Calculated properties

formula & symmetry & case & functional & remark & result \\
\hline
ordered Hf₀.₅Zr₀.₅O₂ & Pc & nitrogen interstitial (Nᵢ), polar orthorhombic phase, Hf and Zr in alternate (001) planes, charge +1, atom: Hf with 6 O at 2.06 to 2.24 Å and 1 N at 2.17 Å, 2.2 Å from the defect & DFT (r2SCAN) & - & ground-state q_Bader(Hf) 2.62 e; Δq_Bader(Hf) relative to the pristine bulk -0.04 e \\
PtCu3 & Pm-3m & r2SCAN structure & r2SCAN + SOC + Boltzmann transport with a constant relaxation time & the same calculation in r2SCAN missed its lab check on Hall coefficients for a constant mean free path; the mean Hall coefficient's sign depends on the scattering that is assumed & weak-field ordinary Hall coefficient at 295 K -0.364 ×10⁻¹⁰ m³/C \\
OH- and NH-covered beta-phase Si₃N₄(0001) (6.0 and 6.0 per nm², respectively) & - & surface O atom (bonded to H and Si; accepting an H bond from N, donating an H bond to N; level with the surface's top heavy atom; one of 9 alike) & HSE06 ΔSCF on r2SCAN+rVV10 geometries & its lab check passed, but had no case like this; the surface is metastable, as it has a lower form & vacuum-referenced O 1s core-level binding energy calibrated against one experimental peak 537.83 eV \\
bare W(110) & - & (cyclopentadienyl)tris(dimethylamido)hafnium adsorbed on a full inhibitor layer of diethyl sulfide (bound by Et2S → C2H5S* + C2H5*; 2.7 per nm²), less one molecule per cell,, 1.48 nm² cell & r2SCAN+rVV10 & not checked against measurements; the inhibitors move aside, over an unknown barrier & adsorption energy for molecular (undissociated) adsorption, negative if favorable -1.09 eV \\
hydroxylated monoclinic ZrO₂(1̄11) with 4.5 bridging OH nm⁻² & - & reaction O-H* + Ru(EtCp)2 → O-Ru(EtCp)* + EtCpH (Ru(EtCp)2 = bis(ethylcyclopentadienyl)ruthenium) at a full inhibitor layer of ethanol (bound by EtOH + OH* → C2H5O* + H2O; 4.5 per nm²), less one molecule per cell,, A = 1.33 nm², P = 10 Pa & transition-state theory on r2SCAN+rVV10 & not checked against measurements; with estimated vibrations & lg(r_net / s⁻¹) per site, competing pathways excluded, T = 150 °C -19.6; lg(r_net / s⁻¹) per site, competing pathways excluded, T = 250 °C -16.2; lg(r_net / s⁻¹) per site, competing pathways excluded, T = 350 °C -13.9 \\
gaseous SiMeCl2 & - & name: dichloro(methyl)silicon & ωB97M-V//ωB97X-D3(BJ) & - & Si(3p) character of the hole left by vertical ionisation 42 %; Cl(3p) character of the hole left by vertical ionisation 23 %; Si(3s) character of the hole left by vertical ionisation 19 %; C(2p) character of the hole left by vertical ionisation 6 %; ionized-orbital character not attributable to occupied free-atom shells (vertical ionization) 5 %; RMS radius of the orbital vacated by vertical ionization 1.8 Å \\
surface-fluorinated bixbyite In₂O₃(111) (F coverage: 3.4 atoms/nm²) & - & reaction In* + 3 F* + 2 HBr(g) → In vacancy + InFBr2(g) + 2 HF(g) at a top In atom (originally bonded to 3 O and 3 F), cell area 1.78 nm² & rev-vdW-DF2//r2SCAN+rVV10 & r2SCAN+rVV10 missed its lab check on which materials etch & overall reaction energy, normalised to the number of atoms removed 3.89 eV \\
amorphous In-Ga mixed oxide with a molar In-to-Ga ratio of 1:5 & - & O atom (bonded to 1 In and 2 Ga; 2.37 Å from the defect) at an O vacancy (charge +2; the missing O was bonded to 1 In and 3 Ga; nearest metals In at 2.0 Å, Ga at 2.2 Å, Ga at 2.4 Å, Ga at 2.8 Å and Ga at 3.3 Å) & LAK on r2SCAN geometries & such values missed their lab check; a learned potential made the glass; includes a lasting rearrangement of the glass & nuclear quadrupole coupling constant C_Q of ¹⁷O 5.21 MHz \\
reaction RuCl(CO)₄(g) → Ru(CO)₄(g) + Cl(g) & - & - & PBE0-D3(BJ)//ωB97X-D3(BJ) & not checked against measurements & BDE at 0 K 2.84 eV \\
bare Ir(100) & - & removal of one surface atom as Ir(g), 1.18 nm² cell & RPBE//r2SCAN+rVV10 & not checked against measurements; an upper bound & energy cost of removal at the easiest site found, with any ligands abstracted from the surface 7.08 eV \\
0.25 ML O(hcp)/Ru(0001) in the (2×2) phase & - & reaction Ti(NMe2)4 → Ti(NMe2)3* + NMe2* (dissociative adsorption), surface supercell of 1.01 nm² & RPBE//r2SCAN+rVV10 & not checked against measurements; other bonds change too & reaction energy with the separated reactants as the zero of energy, to the product 1.26 eV \\
As dangling bond (backed by one As, one Ga and one In) with added F near the interface of Al2O3 on As-terminated In0.5Ga0.5As(001) & - & 1.3 Å from interface 2 on the In₀.₅Ga₀.₅As side, bottom As-terminated In₀.₅Ga₀.₅As(001) surface in contact with Al₂O₃ & DFT (r2SCAN) & one site in one model; one charge is only metastable; a lower structure may be missing; the passivant doesn't stay bonded at the defect; the defect moves or rebonds away from this site; a nearby site is lower; a lower state of another sort isn't counted; the same calculation in HSE06 missed its lab check & E(0/-1) − EV, with EV of In₀.₅Ga₀.₅As -0.57 eV \\
monoclinic HfO2 & P21/c & C on O's site next to Si on Hf's site, charge +3, spin 1/2, on the O site with 3 Hf at a mean 2.08 Å, about C1 symmetry, nucleus: O with 1 C at 1.38 Å and 2 Hf at 2.12 to 2.19 Å, 1.38 Å from the atom with the most spin & PBEsol on HSE06 geometries & - & isotropic ¹⁷O HFCC -10.5 MHz; ¹⁷O dipolar hyperfine coupling T (A∥ = a_iso + 2T) -13.2 MHz; quadrupolar coupling constant χ of oxygen-17 -7.13 MHz; net spin within the atom's Voronoi cell 0.085 electrons \\
gaseous YOF & - & name: fluorooxoyttrium & r2SCAN-D4//ωB97X-D3(BJ) & not checked against measurements & vertical IP 8.99 eV; adiabatic ionisation energy 8.46 eV; E(neutral) − E(anion) with both at the neutral equilibrium geometry 1.14 eV; adiabatic electron affinity 1.21 eV; first VDE of the corresponding monoanion 1.26 eV \\
amorphous Ga-Zn mixed oxide with a molar Ga-to-Zn ratio of 5:1 & - & O atom (bonded to 3 Ga; 3.29 Å from the defect) at an O vacancy (charge 0; the missing O was bonded to 3 Ga; nearest metals Ga at 1.6 Å, Ga at 1.6 Å, Ga at 2.3 Å, Ga at 3.3 Å and Ga at 3.7 Å) & DFT (r2SCAN) & not checked against measurements; a learned potential made the glass; with the core hole its sign may differ & O 1s binding energy shift in the initial-state approximation, relative to the O mean in the pristine film 0.28 eV; defect-induced initial-state shift in the O 1s binding energy of the same atom -0.28 eV \\
polar orthorhombic (Pca21) ZrO₂ with Zn on 6.25% of the cation sites and compensating vacancies on 3.12% of the O sites & - & zero stress, one Zr₃₀Zn₂O₆₂ SQS supercell, coherent switching, oxygen moving across the cation planes, Pbcm pathway & DFT-LDA & not checked against measurements; includes an atom's hop to another site & polarization reversal barrier 131.7 meV per formula unit; relative energy of the reversed state (initial state = 0, dopants not redistributed) 24.5 meV per formula unit; spontaneous polarization Ps (half the switched charge along c) 72.7 μC/cm2 \\
Al₇BN₈ & Cm & zirconium substituting for aluminum (ZrAl), ordered alloy, Wyckoff position 4b coordinated by 4 N atoms at 1.90 Å on average, in the growth limit that minimizes the defect formation energy, with Zr and Al chemical potentials of -1.84 and -1.19 eV referenced to the pure elements & r2SCAN with HSE06 band edges & the host itself is unstable; the chemical potentials are unsure; an unsure finite-size correction; not checked against measurements & charge-state -4 formation energy (EF at the VB maximum) 22.91 eV \\
3C-SiC & - & nitrogen substituting for carbon next to the silicon vacancy (NC–VSi), 3C polytype, q = 0, S = 3/2, near-C3v symmetry & DD-PBE0 on HSE06 geometries & a state with opposed spins is lower; not HSE06's ground state & sum of C atomic spin populations 2.77 electrons; sum of N atomic spin populations 0.07 electrons; sum of Si atomic spin populations 0.17 electrons \\
amorphous-phase InGaZnO₄ & - & Zn atom (bonded to 4 O; 3.89 Å from the defect) at an O vacancy holding one H (charge +1; as H on metal; the missing O was bonded to 1 In, 1 Ga and 1 Zn; nearest metals Ga at 1.7 Å, Zn at 2.1 Å, In at 2.3 Å, Zn at 2.8 Å and Zn at 3.0 Å) & HSE06 on r2SCAN geometries & such values missed their lab check; a learned potential made the glass; the sign means little, as η is near 1 & ⁶⁷Zn quadrupolar coupling constant C_Q -27.0 MHz \\
gas-phase formation of Nb(CH₃O)₄(SiH₃) and SiH₃OCH₃ from Nb(CH₃O)₅ and Si₂H₆ by silylation & - & - & ωB97X-D3(BJ) & - & activation entropy at 298 K and 1 bar relative to the separated reactants on the singlet surface -193.2 J/(mol K); zero-point energy correction to the activation enthalpy from separated reactants (singlet pathway) 8.6 kJ mol⁻¹ \\
amorphous In-Ga-Zn oxide (In:Ga:Zn = 2:1:3) & - & Ga atom (bonded to 4 O; 2.38 Å from the defect) at interstitial H (charge +1; as a hydroxyl; nearest metals Ga at 2.4 Å, In at 2.6 Å, In at 2.7 Å, In at 2.8 Å and In at 3.1 Å) & LAK on r2SCAN geometries & such values missed their lab check; a learned potential made the glass & NQCC C_Q for Ga-71 12.3 MHz \\
RuAl(110)/Pca2_1-Hf₀.₅Zr₀.₅O₂(001)/RuAl(110) heterostructure under short-circuit boundary conditions & - & 8 cation planes thick, ordered alloy, CsCl-type RuAl strained to fit the film, abrupt single-domain model, polarization counted from cubic fluorite, at the interface that the polarization points away from & r2SCAN+rVV10 & not checked against measurements & film–electrode spacing, measured from the outermost cations to the first electrode plane 2.72 Å; rumpling of the electrode's first atomic plane 0.28 Å; Bader charge per unit area of the electrode half nearer the interface 3.93 e/nm²; mean O Bader charge (outermost O sites of the film) -1.39 e; maximum O–cation rumpling at the film's termination (positive for O outward) 1.57 Å \\
CsCl-type RuAl(110) roughened by a two-layer-high mound of about one monolayer of its own atoms & - & surface unit cell of area 101 Å² & PBEsol + Boltzmann transport & the same calculation in r2SCAN missed its lab check on pure metals & diffuse scattering fraction 1 - p (0 for specular scattering) 0.814; resistivity increase due to surface scattering times film thickness, per surface, for thick films, averaged over the direction of current flow 8.84 μΩ cm nm; surface-scattering contribution to the resistivity–thickness product per surface, thick-film limit, current along [001] 5.14 μΩ cm nm; surface-scattering contribution to the resistivity–thickness product per surface, thick-film limit, current along [11̄0] 12.56 μΩ cm nm \\
dissociative ionization of gas-phase TeHF by electron impact to give TeF⁺ + H + 2e⁻ & - & - & PBE0-D3(BJ)//ωB97X-D3(BJ) & not checked against measurements & thermodynamic threshold (T = 0 K) 11.71 eV \\
wurtzite AlN with Hf on 6.25% of the cation sites and compensating vacancies on 2.08% of the cation sites & - & (0001) film at -1% biaxial strain, one quasi-random Al44Hf3N48 cell, single domain & DFT (PBEsol) & the same calculation in r2SCAN+rVV10 missed its lab check & piezoelectric strain coefficient d33,f of a clamped thin film, normal to the film plane 4.79 pm/V \\
nitrogen substituting for oxygen in amorphous indium gallium oxide with In:Ga = 3:1 & - & site-averaged & hybrid DFT (HSE06) & a learned potential made the glass; not checked against measurements, and a related check on crystals missed; the RPA puts such levels lower in energy & (+1/-1) defect level below the bottom of the conduction band 0.47 eV \\
gaseous TiCl2Br2 & - & name: dibromodichlorotitanium & ωB97M-V//ωB97X-D3(BJ) & not checked against measurements & adiabatic ionisation energy 10.44 eV \\
Al₂Ca & Fd3̄m & jump of one matrix aluminum atom into an adjacent vacant aluminum site, d = 2.82 Å, Δ(x, y, z) = (0, 0.25, 0.25) in fractional coordinates & RPBE & not checked against measurements & activation barrier for the jump 0.74 eV \\
TiSi₂ & Fddd & V_Ti–S complex, S with 4 Ti and 6 Si neighbors, one Si leaving its site to form the antisite Si_Ti & DFT (r2SCAN) & - & S vibrational energy ħω (lowest of three modes, frozen host lattice) 27 meV; second-lowest of the three local vibrational mode energies of S (host atoms fixed) 28 meV; ħω_max of the three S modes (fixed host) 35 meV \\
hydrogen-passivated silicon (110) surface outside the reaction site & - & reaction PH3(g) → PH2* + H* (dissociative adsorption) at two bonded surface atoms (bare Si and bare Si), surface supercell of 1.25 nm² & r2SCAN+rVV10 & - & new P-Si bond length in the product 2.28 Å; new H-Si bond length in the product 1.50 Å \\
Pt & Fm3̄m & Ir substituting for Pt at the (111) coherent twin boundary & DFT (r2SCAN) & not checked against measurements & ΔE_seg (site adjacent to the fault plane, nearest position, negative = segregation favored) 0.011 eV; minimum segregation energy among sites near the fault, negative if attractive -0.015 eV \\
C₂H₂/γ-TiAl(110) (Al-terminated) & - & - & optB88-vdW//rev-vdW-DF2 & the same calculation in rev-vdW-DF2 missed its lab check & E_ads (negative if bound) -2.60 eV; formation energy relative to CH₄(g) and H₂(g) 1.83 eV \\